First-principles data

We ran GGA-PBEsol on Ag randomly substituted for Ru in ruthenium in P63/mmc (3.1 per 100 lattice sites) and found that its minimum interatomic distance r_min for Ag-Ag pairs is 2.65 Å, its closest Ag···Ru contact is 2.67 Å and its minimum interatomic distance r_min for Ru-Ru pairs is 2.54 Å.